{"formula": "NiV2O6", "sg": "C2/c", "case": "(001) surface, 5.3 Å film", "xc": "DFT-r2SCAN", "magnetic moment per atom [μ_B/atom]": 0.22}
{"formula": "Co5Ti", "sg": "Cmmm", "xc": "DFT-r2SCAN", "remark": "doubtful", "magnetic moment per atom [μ_B/atom]": 1.15}
{"formula": "AsPPu2", "sg": "P4/mmm", "xc": "DFT-PBEsol", "magnetic moment per atom [μ_B/atom]": 2.48}
{"formula": "Fe2NiW", "sg": "P4/mmm", "xc": "DFT-r2SCAN", "remark": "doubtful: the cells may be in different spin or electronic states, so their differences needn't come from the stated change", "magnetic moment per atom [μ_B/atom]": 0.51}